First-principles data

When a random alloy of Ta2V0.5Cr0.5O6 (P42/mnm) is calculated with r²SCAN+U, the mixing energy is -2.4 meV/atom, the interaction parameter is -0.086 eV per shared site, the net spin moment is 0.00 μB/atom, the density is 8.10 g/cm³ and the volume above Vegard's law is -0.1 %.
We ran r²SCAN with HSE06 band edges on an iron vacancy (V_{Fe}) in As4FeSi4 (P1) (growth conditions most conducive to defect formation) and found that its formation energy with Fermi level in mid gap is 2.24 eV.